DFT results

[r2SCAN] tetragonal Ti4Ru5Al (P4/mmm): D(EF) = 0.22 per eV per atom
[r2SCAN+U shifted to the HSE06 gap] orthorhombic AgCo(SeO3)2 (Pna21): refractive index along the a axis at 589 nm = 2.17, n (E ∥ b, λ = 589 nm) = 2.26, refractive index nc at 589 nm = 2.25